Simulation summary

We ran r2SCAN on the (111) L12 MgAg3 surface and found that its surface energy is 0.93 J m⁻².

When the (12-32) hexagonal Bi3OTe3 surface (P63/m) is calculated with r²SCAN+rVV10, the surface energy is 0.38 J m⁻².

We ran r2SCAN on the (010) surface of Zr6ZnIn5 (Cmmm) and found that its surface energy is 1.32 J m⁻².

We ran r2SCAN on the (311) η-carbide-type Ti4Cu2O surface and found that its surface energy is 2.20 J m⁻².

We ran r2SCAN on the (010) monoclinic Cu2ZnSiTe3S surface (Cm) and found that its surface energy is 0.49 J m⁻².

We ran r2SCAN on the (213) face of tetragonal AgAlCl4 (silver tetrachloroaluminate) (I-4) (remark: perhaps lowered by a distortion) and found that its surface energy is 0.12 J m⁻².

We ran r2SCAN on the (103) tetragonal Mg2Ag surface (I4/mmm) and found that its surface energy is 0.84 J m⁻².

When the (001) surface of Ag2CdSiTe3S (Cm) is calculated with r²SCAN+rVV10 (remark: may be polar), the surface energy is 0.73 J m⁻².

We ran r²SCAN+rVV10 on the (010) monoclinic SbNS2F6 surface (C2/m) and found that its surface energy is 0.18 J m⁻².

We ran r2SCAN on the (001) surface of K2LiBO3 (C2) and found that its surface energy is 0.40 J m⁻².

When the (001) orthorhombic Hf3Mn2Ga6 surface (Pmmn) is calculated with r2SCAN, the surface energy is 1.63 J m⁻².

When the (113) tetragonal Mn6AlSi surface (P4/mmm) is calculated with r2SCAN, the surface energy is 1.99 J m⁻².